Computed values

GaSb3O6 (P2_1, #4) / r2SCAN+rVV10 / net magnetic moment: 0.00 μB per atom
YIF8 (P1, #1) / r2SCAN+rVV10 / net magnetic moment: 0.00 μB per atom
BaCuCdAlSe4 (I-4, #82) / r2SCAN+rVV10 / net magnetic moment: 0.00 μB per atom
MnFeSi5 (P4/nmm, #129) / r²SCAN / net magnetic moment: 0.00 μB per atom
Ba2CuCoN2 (P2/c, #13) / r²SCAN / net magnetic moment: 0.00 μB per atom
LaTa4O12 (Im-3m, #229) / r²SCAN (remark: the magnetic order is undecided) / net magnetic moment: 0.06 μB per atom
AgBiHg4S3 (P-43m, #215) / r2SCAN+rVV10 / net magnetic moment: 0.00 μB per atom
ScCo2Sn (I4/mmm, #139) / r²SCAN (remark: the magnetic order is undecided) / net magnetic moment: 0.00 μB per atom [measured: ScCo2Sn (Fm-3m): saturation moment per atom 0.255 μB (at 4.2 or 5 K)]
(NH4)2KSiF7 (P212121) / r²SCAN / net magnetic moment: 0.00 μB per atom
Nb16Ni8C3 (R-3m, #166) / r²SCAN / net magnetic moment: 0.00 μB per atom
MgSc3GeN5 (Cmc2_1, #36) / r²SCAN / net magnetic moment: 0.00 μB per atom
GaTcO4 (I4_1md, #109) / r²SCAN (remark: the magnetic order is undecided) / net magnetic moment: 0.33 μB per atom
LaScC2 (C2/m, #12) / r2SCAN+rVV10 / net magnetic moment: 0.00 μB per atom
Na2CaLaV4O10F2 (Pm, #6) / r²SCAN / net magnetic moment: 0.00 μB per atom
Cu2VO5 (Pnnm, #58) / r²SCAN / net magnetic moment: 0.00 μB per atom
KAgF4 (potassium tetrafluoroargentate) (I4/mcm, #140) / r²SCAN / net magnetic moment: 0.00 μB per atom
YRhTiO5 (Cmc2_1, #36) / r²SCAN / net magnetic moment: 0.00 μB per atom
Y2Ru2Al (Immm, #71) / r²SCAN / net magnetic moment: 0.00 μB per atom
YInHfTe5 (P2_1/m, #11) / r2SCAN+rVV10 / net magnetic moment: 0.00 μB per atom
Li5Al2CrNb2O10 (R-3m, #166) / r²SCAN / net magnetic moment: 0.00 μB per atom
Ca2PtIrF8 (C2/m, #12) / HSE06 / net magnetic moment: 0.00 μB per atom
Cu6InP3 (R3m, #160) / r2SCAN+rVV10 / net magnetic moment: 0.00 μB per atom
Al2SnO5 (P2/m, #10) / r2SCAN+rVV10 / net magnetic moment: 0.00 μB per atom
HfSi6 (Cmcm, #63) / r²SCAN / net magnetic moment: 0.00 μB per atom
ZnB4Sb3 (P2) / r2SCAN+rVV10 / net magnetic moment: 0.00 μB per atom
LaVP2 (Pcca, #54) / r2SCAN+rVV10 / net magnetic moment: 0.09 μB per atom
CrPoI (P2_1/m, #11) / r2SCAN+rVV10 / net magnetic moment: 0.00 μB per atom
mullite-type Bi2Fe4O9 / r²SCAN / net magnetic moment: 0.00 μB per atom
NiWSiO6 (P2_1, #4) / r2SCAN+U / net magnetic moment: 0.00 μB per atom
Cs5InTe4 (I-42m, #121) / r2SCAN+rVV10 / net magnetic moment: 0.00 μB per atom
Au2Hf2O5 (P2/m, #10) / r²SCAN / net magnetic moment: 0.00 μB per atom
Sb(SO4)F3 (P2_12_12_1, #19) / r2SCAN+rVV10 / net magnetic moment: 0.00 μB per atom